Computed values

When an O atom (neighbours Ga at 1.79 Å (which has 4 O), Ga at 1.79 Å (4 O); 2.96 Å from the defect) at an O vacancy holding one H (charge +1; as H on metal; the missing O was bonded to 1 Ga and 2 Zn; nearest metals Zn at 1.9 Å, Zn at 2.1 Å, Ga at 2.1 Å, Zn at 2.8 Å and In at 3.3 Å) in amorphous InGaZnO<sub>4</sub> is calculated with HSE06 on r²SCAN geometries (remark: such values missed their lab check; a learned potential made the glass; includes a lasting rearrangement of the glass; the sign means little, as η is near 1), the NQCC C_Q for ¹⁷O is -4.54 MHz and the asymmetry η<sub>Q</sub> of the quadrupole coupling tensor is 0.98.